r2SCAN gives Cu2Be7Te8 (Pm) a formation enthalpy of -0.3 eV/atom.
r2SCAN predicts that tetragonal Ba3Sn2O5S2 (I4/mmm) has a net spin moment of 0.0 μB/atom.
HSE06 predicts that monoclinic KLiAl2S4 (P21) has a calculated direct band gap of 4.76 eV.
r²SCAN+D4 predicts that tetragonal Ti2RhIrBi2 (I-42d) has a mass density of 11.09 g/cm^3 and an E_compound − E_competing phases of 39 meV/atom.
r²SCAN+rVV10 gives monoclinic Ca2VWO6 (P21/c) a net spin moment of 0.0 μB/atom.
r2SCAN gives rhombohedral Sr3Pt18Au4 (R-3m) a mass density of 16.38 g/cm^3, an atomization energy per atom of 5.25 eV/atom and a density of states at the Fermi level of 0.619 per eV per atom.
r²SCAN+rVV10 predicts that RbCr2AsTe2 (P-6m2) has a volume per atom of 25 Å³ per atom.
HSE06 predicts that tetragonal Sr2RhH5 (I4mm) has a calculated direct band gap of 1.30 eV.